Simulation summary

## SbVTe₄, free-standing 2D crystal
RPBE results
work function: 4.92 eV

## MoTaSe₄, free-standing 2D crystal, uniaxial strain of +2% in the sheet plane, transverse to the shortest primitive vector, no Poisson relaxation
DFT (PBEsol) results
work function: 5.51 eV

## ordered MoS₁.₅Se₀.₅, free-standing 2D crystal, using the Ge₂S₃Se cell parameters
r2SCAN meta-GGA results
remark: doubtful
work function: 5.93 eV

## VSSe, free-standing 2D crystal, using the MoSSe cell parameters
DFT (PBEsol) results
remark: doubtful
work function: 5.79 eV